{"compound": "orthorhombic GaOTh", "space_group": "Cmcm, orthorhombic", "method": "PBEsol", "shear modulus μ [GPa]": 55, "Young modulus [GPa]": 142}
{"compound": "trigonal AlCu2LaS4", "space_group": "P3_121, trigonal", "method": "r²SCAN+rVV10", "shear modulus μ [GPa]": 35, "Young modulus [GPa]": 92}